1. ordered Ba₀.₂₅Sr₀.₇₅TaIr [I4mm]: PET-MAD-S 1.6 (machine-learned potential) speed of sound (shear waves, polycrystal) 1.780 km s⁻¹, Debye temperature derived from elastic moduli 198.0 K
2. As₅P [Aem2]: DFT (LDA) formation enthalpy 0.07 eV atom⁻¹
3. Ti3Cu2Ga [P4/mmm], (101) surface, 10.8 Å film: DFT-PBEsol surface energy σ 2.24 J/m²
4. calcium magnesium copper silicide Ca₂MgCu₄Si₃ [C222], yttrium at the calcium position (YCa), 1 out of 6: DFT-HSE06 electronic DOS in a window of about ±0.4 eV centered on the Fermi energy 0.339 states/eV per atom